[ωB97M-V//r2SCAN+rVV10] Si(100)-(2×1), with one H on each dimer atom, carrying the product of Ru(PhEt)(Et-chd) → Ru(PhEt)* + Et-chd, reaction RuH(PhEt)* + H2 → RuH(H2)* + PhEt, A = 1.18 nm² per cell (remark: not checked against measurements; a lower path may exist; the precursor's own reaction is doubtful; the products lie above the transition state): activation barrier from the adsorbed state = 1.60 eV, ETS relative to the separated reactants = 1.47 eV